We ran HSE06 on C14H7Cl2FN2O3 (P-1) and found that its calculated band gap is 3.2 eV.

We ran r2SCAN on calcium ruthenium fluoride (CaRuF₆) (P312) and found that its calculated band gap is 0.7 eV.

When manganese gallium carbide (Mn₄GaC₂) (Cmcm) is calculated with r2SCAN, the calculated band gap is 0.0 eV.

We ran HSE06 on AgCuPO4 (P21/c) and found that its calculated band gap is 3.0 eV.

We ran r2SCAN on sodium bismuth chromium sulfide (Na₃BiCr₂S₆) (C2/m) and found that its calculated band gap is 1.1 eV.

We ran r2SCAN+U on potassium thallium iron fluoride (K₂TlFeF₆) (P2₁/c) and found that its calculated band gap is 3.2 eV.

We ran HSE06 on Ba3Ce2ZrAs6 (C2/m) and found that its calculated band gap is 0.5 eV.

We ran r2SCAN on magnesium platinum germanide (MgPt₄Ge₂) (P4₂/mnm) and found that its calculated band gap is 0.0 eV.

When yttrium platinum aluminum silicide (Y₂PtAl₆Si₄) (R3̄m) is calculated with r2SCAN, the calculated band gap is 0.0 eV.

When francium thallium yttrium bromide (Fr₂TlYBr₆) (Fm3̄m) is calculated with HSE06, the calculated band gap is 4.4 eV.

We ran HSE06 on WO2I2 (P4/mmm) and found that its calculated band gap is 0.0 eV.

When K1 O6 Sr1 W1 Y1 (F4̄3m) is calculated with HSE06, the calculated band gap is 4.0 eV.

We ran HSE06 on PdBiSb (P21/m) and found that its calculated band gap is 0.0 eV.

When BaPd3Au2 (P6/mmm) is calculated with HSE06, the calculated band gap is 0.0 eV.

When cadmium nickel plutonium oxide (CdNiPuO₆) (C2/c) is calculated with r2SCAN+U, the calculated band gap is 0.9 eV.

When H2 Mn1 O12 P4 (P2₁/c) is calculated with HSE06, the calculated band gap is 5.8 eV.